- CsAlC2S6 (R-3): DFT (r2SCAN) energy of formation -0.37 eV/atom